Computed values

Calculations on ZnPbO2 (Pnma) (at 8 GPa) with DFT (r2SCAN) (remark: without LO-TO splitting) yield a highest Γ-point phonon frequency of 560 cm^-1. Calculations on Ga3In3S3TeSe2 (P31m) with vdW-DF3-opt1 yield an average electron effective mass of 0.15 mₑ. Calculations on Ge3Pb11 (R3m) with AM05 yield a computed bandgap of 0.00 eV. With r2SCAN+D4, we obtain for BiAu2K3CsSb (Pm) (remark: doubtful) an ε_s of 12.5. Calculations on InCuY2 (P4/mmm) with DFT (PBEsol) yield a bulk resistivity at room temperature of 47.7 uOhm cm. With DFT (PBEsol), we obtain for L12 MnPt3 (Pm-3m) an electronic DOS in a window of about ±0.4 eV centered on the Fermi energy of 0.819 states/eV per atom, a spin polarization around the Fermi energy of 36.50 % and a maximum site-projected spin moment of 3.770 Bohr magnetons. When it is measured, the ordered moment is 3.6 μB (for Mn). With DFT (r2SCAN), we obtain for AgAu4Ni (P4/mmm) (+3% shear strain between [100] and [001]) a wavenumber of the lowest-lying optical phonon at the Brillouin zone centre (negative if imaginary) of 44.14 cm^-1. Calculations on MoZrC2 (R3m) with BLYP yield a cell volume per atom of 12.2 Å³ per atom.